{"formula": "HfTiMo2Si4", "sg": "Pm, no. 6", "xc": "PET-OMat-S (machine-learned potential)", "remark": "without LO-TO splitting", "highest Γ-point phonon frequency [cm⁻¹]": 423}
{"formula": "HgZnSiSe2S2", "sg": "P-4", "case": "+1.5% biaxial strain in the (110) plane", "xc": "optB86b-vdW", "calculated minimum direct energy gap [eV]": 1.297}
{"formula": "InAlO3", "sg": "P63/mmc, no. 194", "xc": "PBE0", "calculated bandgap energy [eV]": 4.49}
{"formula": "K2NbBiO6", "sg": "R3, no. 146", "xc": "LDA", "remark": "doubtful: it includes the strain energy of another functional's geometry", "ΔEf [eV per atom]": -2.11}
{"formula": "In2GaAlN4", "sg": "I-4, no. 82", "case": "+3% equibiaxial strain in (001), other strain components zero", "xc": "PBEsol", "calculated minimum direct energy gap [eV]": 0.621}
{"formula": "TiO2 (titania)", "sg": "Fd-3m, no. 227", "xc": "PBEsol", "⟨ε∞⟩": 3.226, "experimental value": "TiO2 (rutile, P42/mnm): electronic permittivity 7.37 (weighted mean over directions)"}
{"formula": "ZrSnSe4", "sg": "P-3m1, no. 164", "case": "biaxially strained by -1.2% in the (0001) plane", "xc": "PBE+D3(BJ)", "strain-induced change in total energy [meV/atom]": 3.200, "mean in-plane stress σ∥ (positive = tensile) [GPa]": -1.620}
{"formula": "AuCu3Sn4", "sg": "P2/m, no. 10", "xc": "SevenNet-0 (machine-learned potential)", "Hill shear modulus [GPa]": 16.43, "VRH Young's modulus [GPa]": 46.17}
{"formula": "CsRbPb2Br6", "sg": "P4/mmm, no. 123", "xc": "vdW-DF-cx", "calculated minimum direct energy gap [eV]": 1.751}
{"formula": "Ti2MnFe", "sg": "P4/mmm", "case": "+2.25% biaxial strain in the (001) plane, other dimensions held", "xc": "PBE", "magnetization M [μB/atom]": 0.15}
{"formula": "Cd3MnAs2I2", "sg": "P3m1, no. 156", "case": "magnetic ordering: ferromagnetic", "xc": "PBEsol", "cell length a [Å]": 4.461, "unit-cell edge length c [Å]": 14.82, "density ρ [g/cm^3]": 5.175, "average distance from each atom to its closest neighbor [Å]": 2.611}
{"formula": "LiNb2O5", "sg": "Cmmm, no. 65", "case": "+1.5% uniaxial deformation along [010]", "xc": "PBEsol", "near-Fermi-level density of states (DOS, window half-width ≈ 0.2 eV) [states/eV per atom]": 0.213, "strain-induced change in total energy [meV/atom]": 2.225, "applied uniaxial stress (σ > 0 for tension) [GPa]": 3.837}